First-principles data

compound, space group, case, theory, remark, result, observed
HfZnIn₂, "P4/mmm, #123", -, hybrid DFT (HSE06), -, softest optical mode frequency at q = 0 (negative if unstable) 106.2 1/cm, -
InAlPb2, P4/mmm, -, DFT (LDA), -, V/N 25.6 Å³/atom, -
IrCu₂Al, "I4/mmm, #139", -, hybrid DFT (HSE06), -, softest optical mode frequency at q = 0 (negative if unstable) 135.0 1/cm, -
InGa₃Al₄P₈, "R3m, #160", -, DFT (PBEsol), -, bulk modulus 83 GPa, -
Sc2AsTe, R-3m, -, LDA (VWN), -, average DOS within approximately ±0.2 eV of the Fermi level 0.487 states/eV per atom; average Fermi velocity 4.479 10⁵ m/s, -
CaPdSb₂O₆, "R3, #146", using the CaPdBi₂O₆ cell parameters, hybrid DFT (HSE06), -, calculated energy gap 2.01 eV, -
AuCd-type NbPt, -, -, DFT (r2SCAN), without LO-TO splitting, top zone-centre optical mode 208 1/cm, -
Ge8SiC, Imm2, -2.4% biaxial strain in the (001) plane, PET-OMAD-S (machine-learned potential), -, V/N 19.4 Å³/atom, -
LiLaRhSb, F-43m, -, DFT (PBEsol), doubtful, directional harmonic mean hole mass ⟨1/mh*⟩⁻¹ 0.353 m0, -
rock-salt HfC, Fm-3m, -, DFT (PBEsol), -, bulk modulus 256 GPa, bulk modulus 241 GPa (298 K)
MgZnGa₄O₈, "R3m, #160", -, hybrid DFT (HSE06), -, calculated energy gap 4.01 eV, "Zn0.5Mg0.5Ga2O4 (alloy, spinel, Fd-3m): optical gap 4.75 eV (single crystal, optical absorption)"
Hf₂RuCu, "Fm3̄m, #225", "+1.6% [110] uniaxial strain, lateral dimensions fixed", DFT (r2SCAN), -, softest optical mode frequency at q = 0 (negative if unstable) 105.3 1/cm, -
TiPtSSe₃, "Pm, #6", "+1.5% biaxial strain parallel to (100), zero out-of-plane strain", rVV10, -, softest optical mode frequency at q = 0 (negative if unstable) 80.37 1/cm, -
CoPt₄Ni, "P4/mmm, #123", +1.5% [100] uniaxial strain, EAM (force field), -, softest optical mode frequency at q = 0 (negative if unstable) 58.39 1/cm, -
GaAlAsN, "P3m1, #156", -, DFT (r2SCAN), -, V/N 16.6 Å³/atom, -
InGa₃AlP₅, "Imm2, #44", -, DFT (r2SCAN), -, ρ_calc 3.934 g/cm^3; mean nearest-neighbour (NN) spacing 2.387 Å; length of lattice vector a 3.918 Å; b-axis length 3.918 Å; cell length c 27.82 Å; mean P-site bond distance (CN = 4) 2.404 Å, -
TiNbMoRu, F-43m, -, DFT (r2SCAN), -, V/N 15.6 Å³/atom, -
LaLi2InO4, P-3m1, -, DFT (r2SCAN), doubtful, directional harmonic mean hole mass ⟨1/mh*⟩⁻¹ 1.869 m0, -
cadmium cyanamide, "R3̄m, #166", +0.8% equibiaxial strain in (112̄0), HSE06+BSE, -, Eb (lowest direct exciton) 0.417 eV; BSE refractive index at 589 nm 2.142, -
Zr₃TeSe₂, "R32, #155", -, DFT (r2SCAN), -, calculated energy gap 0.00 eV, -
Ca₂In₃Sn, "Cm, #8", -, DFT (r2SCAN), -, electron-phonon coupling strength λ 0.561; electron mean free path at 300 K 5.233 nm, -
Hg₄ZnS₂Te₃, "R3m, #160", using the Cd₄ZnS₂Te₃ cell parameters, DFT (r2SCAN), without LO-TO splitting, top zone-centre optical mode 270 1/cm, -
Y₃TiB₈, "P6/mmm, #191", -, PET-OMAD-S (machine-learned potential), -, bulk modulus 175 GPa, -
orthorhombic potassium niobate, -, "+2.4% biaxial strain parallel to (001), zero out-of-plane strain", DFT (PBEsol), -, energy relative to the unstrained structure 16.43 meV per atom; mean in-plane stress σ∥ (positive = tensile) 7.927 GPa, -